First-principles data

When NaCl-type SrS (+2.4% biaxial strain in the (110) plane) is calculated with PBE+D3, the calculated minimum vertical band gap is 3.240 eV. Measurements on unstrained SrS (NaCl type, Fm-3m) find a smallest direct gap of 4.83 eV (single crystal, 2 K, direct gap at X point).

We ran SCAN on ScCo6AsP3 (P-6m2) and found that its electronic DOS in a window of about ±0.4 eV centered on the Fermi energy is 0.653 states/eV per atom.

When ordered In0.5Al0.5N (#156) is calculated with DFT (PBEsol), the crystal density is 5.463 g cm⁻³, the average nearest-neighbour interatomic distance is 1.953 Å, the cell parameter a is 3.307 Å, the lattice constant c is 5.449 Å and the average distance from the In site to its 4 nearest neighbors is 2.116 Å.

We ran DFT (r2SCAN) on ordered PbZr0.5Ti0.5O3 (#99) and found that its direction-averaged hole mass m_h (harmonic mean) is 0.586 m0.

We ran DFT (r2SCAN) on Ru5 Ti3 (#229) (on the lattice of Ti3Fe5) and found that its net spin moment is 0.18 μB/atom.

We ran DFT (PBEsol) on ordered PtAs1.75Sb0.25 (#146) and found that its volume is 18.4 Å³ per atom.

We ran HSE06@PBE on ordered Cd0.75Hg0.25S (#6) and found that its calculated E_gap is 1.66 eV.

We ran DFT (PBE) on Al3 As1 P2 (#25) and found that its crystal density is 2.777 g cm⁻³, its average nearest-neighbour interatomic distance is 2.401 Å, its cell parameter a is 3.945 Å, its b is 11.84 Å and its lattice constant c is 5.575 Å.

We ran DFT (PBEsol) on In2GeSiO7 (Cm) (-1% biaxial strain in the (010) plane) and found that its cell parameter a is 6.524 Å, its b is 8.869 Å, its lattice constant c is 4.797 Å, its crystal density is 5.410 g cm⁻³, its average nearest-neighbour interatomic distance is 1.761 Å and its minimum first-shell distance around O is 1.606 Å.

We ran DFT (r2SCAN) on Mo1 Nb1 Si6 W1 (#44) and found that its volume is 13.8 Å³ per atom.

When ordered Sr0.5Ca0.5Mo0.5W0.5O4 (#82) (+1% biaxial strain in the (001) plane) is calculated with HSE06@PBE, the calculated minimum vertical band gap is 5.542 eV.

When ordered SnS1.5Se0.5 (#44) (-2.4% uniaxial strain along [100]) is calculated with DFT (r2SCAN), the cell parameter a is 7.246 Å, the b is 7.529 Å, the lattice constant c is 10.65 Å, the crystal density is 4.715 g cm⁻³, the average nearest-neighbour interatomic distance is 2.590 Å and the minimum first-shell distance around Sn is 2.562 Å.

We ran DFT (PBEsol) on SrCoNO2 (P4/mmm) (+1.6% uniaxial strain along [110]) and found that its electronic DOS in a window of about ±0.2 eV centered on the Fermi energy is 0.737 states/eV per atom, its E_strained − E_unstrained is 1.783 meV atom⁻¹ and its uniaxial stress (+ tensile, − compressive) is 3.526 GPa.

When N2 O1 Ti2 (#36) is calculated with RPBE, the calculated E_gap is 2.13 eV.

When N8 Nb3 V4 Zr1 (#160) (at 10 GPa) is calculated with DFT-LDA, the calculated E_gap is 0.00 eV.

When Bi1 Ge2 Sb3 Te8 (#8) (at 2 GPa) is calculated with DFT (r2SCAN), the volume is 29.5 Å³ per atom.

We ran r2SCAN+rVV10 on Ca1 O2 Sn1 (#99) and found that its formation energy per atom is -2.19 eV atom⁻¹.

When 2H-SiC is calculated with GW (G₀W₀@LDA), the calculated E_gap is 3.19 eV. Experimentally, it has a band gap of 3.2 eV (2H).

We ran DFT (PBEsol) on Fe (#225) (remark: doubtful) and found that its electronic DOS in a window of about ±0.2 eV centered on the Fermi energy is 1.621 states/eV per atom, its Fermi velocity averaged over the Fermi surface is 3.771 10⁵ m/s, its G_VRH is 185.9 GPa, its E_VRH is 467.5 GPa, its elastic modulus C11 is 469.0 GPa and its elastic modulus C12 is 246.4 GPa. As measured, Fe (bcc, Im-3m) has a Young's modulus of 200 GPa (298 K). As measured, Fe (α, Im-3m) has a shear modulus of 82 GPa (293 K).

We ran SCAN on BeGeP2 (I-42d) and found that its calculated minimum vertical band gap is 1.513 eV.

We ran revPBE on Ge (#96) (remark: doubtful: it includes the strain energy of another functional's geometry) and found that its energy relative to the lonsdaleite phase is 131.6 meV atom⁻¹.

When Nb1 O8 Ti3 (#10) (-3% biaxial strain in the (100) plane) is calculated with GFN1-xTB (tight binding), the electronic DOS in a window of about ±0.4 eV centered on the Fermi energy is 0.326 states/eV per atom, the E_strained − E_unstrained is 12.62 meV atom⁻¹ and the average in-plane stress (tensile positive) is -7.478 GPa.

When cubic K3Bi is calculated with hybrid DFT (HSE06), the calculated E_gap is 0.77 eV.

We ran DFT-LDA on O8 Si3 Zr1 (#156) and found that its calculated E_gap is 4.57 eV.

When FeSi-type RuSi (#198) (-0.75% biaxial strain in the (001) plane) is calculated with DFT (PBE), the crystal density is 8.108 g cm⁻³, the average nearest-neighbour interatomic distance is 2.398 Å, the minimum first-shell distance around Ru is 2.398 Å, the distance from ruthenium to the furthest atom in its first coordination sphere is 2.903 Å and the perpendicular strain ε_⊥ along the (001) normal is 0.883 %. When unstrained RuSi (FeSi type, P213) is measured, the density is 8.25 g/cm³.

When Ge5 N8 Zr1 (#166) is calculated with DFT (r2SCAN), the electron band mass is 0.18 m0.

We ran DFT (PBE) on Hf1 N1 Ti1 (#65) (+2.4% uniaxial strain along [010]) and found that its electronic DOS in a window of about ±0.2 eV centered on the Fermi energy is 0.490 states/eV per atom, its E_strained − E_unstrained is 8.371 meV atom⁻¹ and its uniaxial stress (+ tensile, − compressive) is 7.518 GPa.

When ordered Sc0.5In0.5N (#166) (-4.5% uniaxial strain along [0001], other dimensions held) is calculated with DFT (PBEsol), the E_strained − E_unstrained is 27.94 meV atom⁻¹ and the uniaxial stress (+ tensile, − compressive) is -17.12 GPa.

When a sheet of SnBrI is calculated with HSEsol, the calculated E_gap is 2.84 eV.

When O4 Ti1 W1 (#65) is calculated with PET-OMat-S (machine-learned potential) (remark: doubtful: it relaxed to a cell whose proportions differ from the given one's by over 8%; without LO-TO splitting), the highest phonon wavenumber at q = 0 (without LO–TO splitting) is 739 cm⁻¹.

When La1 Mn1 Zn2 (#123) (spins alternating (110) planes) is calculated with PW91, the electronic DOS in a window of about ±0.4 eV centered on the Fermi energy is 0.887 states/eV per atom and the maximum local spin moment is 3.405 Bohr magnetons.

When a sheet of PbS is calculated with DFT (PBE), the electron affinity χ is 2.87 eV.